Calculated properties

Calculations on gaseous MoCl2(NCMe) (name: (acetonitrile)dichloromolybdenum) with PBE0-D3(BJ)//ωB97X-D3(BJ) (remark: the singlet is spin-contaminated, so the true gap is probably about twice this) yield a singlet–triplet electronic energy gap (E_S − E_T) of 0.31 eV.
With B2GP-PLYP-D3(BJ)//ωB97X-D3(BJ), we obtain for gaseous Si(OSiH3)⁻ (triplet, anion of: (siloxo)silicon) (remark: the singlet is spin-contaminated, so the true gap is probably about twice this) a singlet–triplet electronic energy gap (E_S − E_T) of 0.21 eV.
With PBE0-D3(BJ)//ωB97X-D3(BJ), we obtain for gaseous Ru(PMe3) (name: (trimethylphosphine)ruthenium) (remark: the singlet is spin-contaminated, so the true gap is probably about twice this) a singlet–triplet electronic energy gap (E_S − E_T) of 0.19 eV.
Calculations on gaseous RuMe2 (name: dimethylruthenium) with B2GP-PLYP-D3(BJ)//ωB97X-D3(BJ) (remark: the singlet is spin-contaminated, so the true gap is probably about twice this) yield a singlet–triplet electronic energy gap (E_S − E_T) of 0.36 eV.
With PBE0-D3(BJ)//ωB97X-D3(BJ), we obtain for gaseous Nb(NtBu)⁺ (triplet, cation of: (tert-butylimido)niobium) (remark: the singlet is spin-contaminated, so the true gap is probably about twice this) a singlet–triplet electronic energy gap (E_S − E_T) of 0.30 eV.
With B2GP-PLYP-D3(BJ)//ωB97X-D3(BJ), we obtain for gaseous WSCl2 (name: dichlorosulfidotungsten) (remark: the singlet is spin-contaminated, so the true gap may differ much; a ground state's spin is unsure) a singlet–triplet electronic energy gap (E_S − E_T) of 0.01 eV.
With ωB97M-V//ωB97X-D3(BJ), we obtain for gaseous Ru(OAc)⁺ (triplet, cation of: (acetato)ruthenium) (remark: the singlet is spin-contaminated, so the true gap is probably about twice this) a singlet–triplet electronic energy gap (E_S − E_T) of 0.35 eV.
With PBE0-D3(BJ)//ωB97X-D3(BJ), we obtain for gaseous Ta(NEtMe)2⁻ (triplet, anion of: bis(ethylmethylamido)tantalum) (remark: the singlet is spin-contaminated, so the true gap is probably about twice this; a ground state's spin is unsure) a singlet–triplet electronic energy gap (E_S − E_T) of 0.20 eV.
With r2SCAN-D4//ωB97X-D3(BJ), we obtain for gaseous Bi(SH) (name: (sulfanyl)bismuth) (remark: the singlet is spin-contaminated, so the true gap is probably about twice this) a singlet–triplet electronic energy gap (E_S − E_T) of 0.24 eV.
With r2SCAN-D4//ωB97X-D3(BJ), we obtain for gaseous RhFCl⁻ (triplet, anion of: chlorofluororhodium) (remark: the singlet is spin-contaminated, so the true gap is probably about twice this) a singlet–triplet electronic energy gap (E_S − E_T) of 0.52 eV.
With r2SCAN-D4//ωB97X-D3(BJ), we obtain for gaseous NiF⁻ (triplet, anion of: nickel monofluoride) (remark: the singlet is spin-contaminated, so the true gap is probably about twice this; a ground state's spin is unsure) a singlet–triplet electronic energy gap (E_S − E_T) of 0.35 eV.
Calculations on gaseous Ti(NMe2)3⁻ (triplet, anion of: tris(dimethylamido)titanium) with PBE0-D3(BJ)//ωB97X-D3(BJ) (remark: the singlet is spin-contaminated, so the true gap may differ much; a ground state's spin is unsure) yield a singlet–triplet electronic energy gap (E_S − E_T) of 0.21 eV.
With B2GP-PLYP-D3(BJ)//ωB97X-D3(BJ), we obtain for gaseous ZrHF (name: fluorohydridozirconium) (remark: the singlet is spin-contaminated, so the true gap is probably about twice this) a singlet–triplet electronic energy gap (E_S − E_T) of 0.14 eV.
With B2GP-PLYP-D3(BJ)//ωB97X-D3(BJ), we obtain for gaseous Si(NHMe)⁻ (triplet, anion of: (methylamido)silicon) (remark: a ground state's spin is unsure; the ion is at best metastable) a singlet–triplet electronic energy gap (E_S − E_T) of 0.06 eV.
Calculations on gaseous CoBr(CO)3 (name: bromotricarbonylcobalt) with ωB97M-V//ωB97X-D3(BJ) (remark: a ground state's spin is unsure) yield a singlet–triplet electronic energy gap (E_S − E_T) of 0.53 eV.
With PBE0-D3(BJ)//ωB97X-D3(BJ), we obtain for gaseous Rh(O)H (name: hydridooxorhodium) (remark: the singlet is spin-contaminated, so the true gap is probably about twice this) a singlet–triplet electronic energy gap (E_S − E_T) of 0.27 eV.
Calculations on gaseous V(NMe2)2⁺ (triplet, cation of: bis(dimethylamido)vanadium) with PBE0-D3(BJ)//ωB97X-D3(BJ) (remark: the singlet is spin-contaminated, so the true gap is probably about twice this) yield a singlet–triplet electronic energy gap (E_S − E_T) of 0.52 eV.
With ωB97M-V//ωB97X-D3(BJ), we obtain for gaseous Co(SiH3)(CO)2 (name: dicarbonyl(silyl)cobalt) (remark: a ground state's spin is unsure) a singlet–triplet electronic energy gap (E_S − E_T) of 0.28 eV.
With r2SCAN-D4//ωB97X-D3(BJ), we obtain for gaseous In(NMe3)⁻ (triplet, anion of: (trimethylamine)indium) (remark: the singlet is spin-contaminated, so the true gap is probably about twice this; more diffuse functions might bind the anion more; the ion is at best metastable) a singlet–triplet electronic energy gap (E_S − E_T) of 0.10 eV.
With r2SCAN-D4//ωB97X-D3(BJ), we obtain for gaseous Ge(SH)⁻ (triplet, anion of: (sulfanyl)germanium) (remark: the singlet is spin-contaminated, so the true gap is probably about twice this) a singlet–triplet electronic energy gap (E_S − E_T) of 0.17 eV.
Calculations on gaseous MoOCl2 (name: dichlorooxomolybdenum) with ωB97M-V//ωB97X-D3(BJ) (remark: the singlet is spin-contaminated, so the true gap is probably about twice this) yield a singlet–triplet electronic energy gap (E_S − E_T) of 0.27 eV.
With ωB97M-V//ωB97X-D3(BJ), we obtain for gaseous Sc(MeCp) (name: (methylcyclopentadienyl)scandium) (remark: the singlet is spin-contaminated, so the true gap is probably about twice this) a singlet–triplet electronic energy gap (E_S − E_T) of 0.11 eV.
Calculations on gaseous V(OMe)3 (name: trimethoxovanadium) with r2SCAN-D4//ωB97X-D3(BJ) (remark: the singlet is spin-contaminated, so the true gap may differ much) yield a singlet–triplet electronic energy gap (E_S − E_T) of 0.27 eV.
Calculations on gaseous Mo(OMe)3⁻ (triplet, anion of: trimethoxomolybdenum) with PBE0-D3(BJ)//ωB97X-D3(BJ) (remark: the singlet is spin-contaminated, so the true gap is probably about twice this) yield a singlet–triplet electronic energy gap (E_S − E_T) of 0.41 eV.
With r2SCAN-D4//ωB97X-D3(BJ), we obtain for gaseous NI2⁻ (triplet, in loosely held pieces, anion of: nitrogen diiodide) a singlet–triplet electronic energy gap (E_S − E_T) of 0.47 eV.
With PBE0-D3(BJ)//ωB97X-D3(BJ), we obtain for gaseous ZrCl⁺ (triplet, cation of: zirconium monochloride) (remark: the singlet is spin-contaminated, so the true gap is probably about twice this) a singlet–triplet electronic energy gap (E_S − E_T) of 0.22 eV.
Calculations on gaseous Fe(CO)3(SMe2) (name: tricarbonyl(dimethyl sulfide)iron) with PBE0-D3(BJ)//ωB97X-D3(BJ) (remark: a ground state's spin is unsure) yield a singlet–triplet electronic energy gap (E_S − E_T) of 0.36 eV.
With PBE0-D3(BJ)//ωB97X-D3(BJ), we obtain for gaseous SH⁺ (triplet, cation of: sulfanyl radical) (remark: the singlet is spin-contaminated, so the true gap is probably about twice this) a singlet–triplet electronic energy gap (E_S − E_T) of 0.46 eV.
With B2GP-PLYP-D3(BJ)//ωB97X-D3(BJ), we obtain for gaseous Ge(NH2)⁻ (triplet, anion of: amidogermanium) (remark: the singlet is spin-contaminated, so the true gap is probably about twice this) a singlet–triplet electronic energy gap (E_S − E_T) of 0.17 eV.
Calculations on gaseous IrCp(thf) (name: (cyclopentadienyl)(tetrahydrofuran)iridium) with r2SCAN-D4//ωB97X-D3(BJ) (remark: a ground state's spin is unsure) yield a singlet–triplet electronic energy gap (E_S − E_T) of 0.20 eV.
With B2GP-PLYP-D3(BJ)//ωB97X-D3(BJ), we obtain for gaseous IrOF4⁻ (triplet, anion of: tetrafluorooxoiridium) (remark: the singlet is spin-contaminated, so the true gap is probably about twice this) a singlet–triplet electronic energy gap (E_S − E_T) of 0.27 eV.
With ωB97M-V//ωB97X-D3(BJ), we obtain for gaseous Ni(NMe2)2 (name: bis(dimethylamido)nickel) (remark: the singlet is spin-contaminated, so the true gap may differ much; a ground state's spin is unsure) a singlet–triplet electronic energy gap (E_S − E_T) of 0.15 eV.